[EAM (force field)] rhombohedral Ni2FePt (space group R3m): V/N = 11.9 Å³/atom
[MACE-MPA-0 (machine-learned potential)] tetragonal Al8Fe4Th (space group I4/mmm): VRH shear modulus G = 74.77 GPa, Young's modulus (Voigt–Reuss–Hill average) = 185.0 GPa, elastic constant C11 = 251.6 GPa, elastic constant C12 = 26.66 GPa, elastic constant C13 = 56.63 GPa, elastic constant C33 = 276.1 GPa
[DFT-PBEsol] Ru4Pt2NiAl7 (space group P4mm): V/N = 13.3 Å³/atom
[WC] hexagonal FeSb (space group P63/mmc): electronic density of states near the Fermi level (within about 0.2 eV) = 0.859 states/eV per atom, ⟨v_F⟩ = 3.376 10⁵ m/s, spin polarization ratio near the Fermi energy = -35.12 %, largest on-site spin moment = 1.185 μ_B
[DFT-r2SCAN] monoclinic GeSi5N8 (space group Pm), -1% biaxial strain in the (010) plane: V/N = 10.5 Å³/atom
[SevenNet-0 (machine-learned potential)] Cs4GaVP4 (space group I222): VRH shear modulus G = 8.88 GPa, Young's modulus (Voigt–Reuss–Hill average) = 23.11 GPa
[DFT (LDA)] trigonal ZrSSe (space group P3m1): elastic constant C33 = 49.60 GPa, elastic constant C44 = 13.44 GPa, ν_VRH = 0.216
[DFT-PBE] trigonal Sb2GaP2As (space group P3m1): V/N = 30.6 Å³/atom
[DFT (LDA)] trigonal PdCo (space group P-3m1): electronic density of states near the Fermi level (within about 0.2 eV) = 1.206 states/eV per atom, spin polarization ratio near the Fermi energy = -48.62 %, largest on-site spin moment = 1.756 μ_B; vs expt.: PdCo (phase not stated): ordered moment 2 μB (for Co, neutron diffraction)
[rSCAN] YTaO4 (space group P-4m2): calculated E_gap = 2.79 eV; vs expt.: YTaO4 (phase not stated): optical gap 5.0 eV (luminescence excitation spectrum)
[DFT-PBEsol] rhombohedral NbTaAg2O6 (space group R3), +2.4% biaxial strain in the (11-20) plane, other dimensions held (remark: doubtful): directional harmonic mean hole mass ⟨1/m_h*⟩⁻¹ = 1.796 m0
[PBEsol+U] orthorhombic ZnMgSeTe (space group Pmm2), +0.5% biaxial strain in the (001) plane (remark: without LO-TO splitting): highest-frequency Γ mode without LO–TO splitting = 283 cm-1
[DFT-PBE] tetragonal Cu2CaO2 (space group I41/amd): V/N = 13.5 Å³/atom
[PET-OMAD-S (machine-learned potential)] orthorhombic Ti3TaSi4 (space group Pmmm) (remark: without LO-TO splitting): highest-frequency Γ mode without LO–TO splitting = 394 cm-1
[PET-OMAD-S (machine-learned potential)] trigonal Zr2HfN3 (space group P-3m1), +1.2% uniaxial strain along [11-20]: V/N = 11.7 Å³/atom
[DFT-PBEsol] orthorhombic ZnMgO2 (space group Ima2): directional harmonic mean hole mass ⟨1/m_h*⟩⁻¹ = 0.790 m0
[PET-OMat-S (machine-learned potential)] orthorhombic TiSi (space group Cmmm), +3% biaxial strain in the (001) plane: lowest optical phonon frequency at Γ (imaginary shown as negative) = 147.2 cm-1
[DFT-PBE] monoclinic Al2Ga2GeO8 (space group C2/m), +2.4% uniaxial strain along [001] (remark: doubtful): directional harmonic mean hole mass ⟨1/m_h*⟩⁻¹ = 3.572 m0
[DFT-r2SCAN] monoclinic TaPb2ScO6 (space group C2/m): directional harmonic mean hole mass ⟨1/m_h*⟩⁻¹ = 0.741 m0
[WC] WTe2, sheet, +3% uniaxial strain along a shortest lattice vector, other dimensions held: calculated smallest valence-to-conduction band gap at the same k-point = 1.042 eV
[DFT-PBEsol] monoclinic Nb2Ta3TiC3 (space group Cm): V/N = 13.5 Å³/atom
[rigid-ion Morse (force field)] orthorhombic TiSiO4 (space group Cmmm), -1.6% biaxial strain in the (010) plane: strain energy = 10.29 meV per atom, average in-plane normal stress (+ tensile, − compressive) = -11.33 GPa
[DFT (LDA)] cubic antiperovskite Ca3NAs (remark: without LO-TO splitting): highest-frequency Γ mode without LO–TO splitting = 389 cm-1
[DFT (LDA)] rock-salt LiCl, at 3 GPa: calculated smallest valence-to-conduction band gap at the same k-point = 6.882 eV; vs expt.: LiCl (Fm-3m) at ambient pressure: band gap 9.5 eV (approximate, exciton absorption not clearly separated, optical absorption)
[PET-OMat-S (machine-learned potential)] rhombohedral TiPtN2 (space group R-3m): lowest optical phonon frequency at Γ (imaginary shown as negative) = -25.14 cm-1
[DFT-r2SCAN] NbW2SnSi5 (space group Cm): average Sn-site bond length (10 nearest neighbors) = 2.800 Å
[PBE+D3(BJ)] trigonal Al3PAs2 (space group P3m1): directional harmonic mean hole mass ⟨1/m_h*⟩⁻¹ = 0.277 m0, VRH shear modulus G = 42.41 GPa, Young's modulus (Voigt–Reuss–Hill average) = 107.7 GPa, elastic constant C11 = 143.2 GPa, elastic constant C12 = 50.00 GPa
[DFT (LDA)] orthorhombic Os2B3C (space group Pmn21), at 4 GPa: electronic density of states near the Fermi level (within about 0.4 eV) = 0.369 states/eV per atom
[DFT-r2SCAN] Y2Ga3N5 (space group Immm) (remark: without LO-TO splitting): highest-frequency Γ mode without LO–TO splitting = 667 cm-1
[DFT-PBEsol] MgCdSc4Se8 (space group F-43m): enthalpy of formation = -1.48 eV/atom
[DFT (LDA)] cubic MnSe2 (space group Pa-3), spins alternating (111) planes: electronic density of states near the Fermi level (within about 0.4 eV) = 0.923 states/eV per atom, largest on-site spin moment = 1.654 μ_B; vs expt.: MnSe2 (cubic, Pa-3): ordered moment 5 μB (for Mn, 4.2 K)
[PBE0@PBE] ZrNCl, sheet, -1.5% uniaxial strain in its plane, at right angles to a shortest lattice vector: electron affinity (EA) = 3.91 eV